DFT results

TiAg3Se4 [P-43m] by HSE06 => computed bandgap 0.00 eV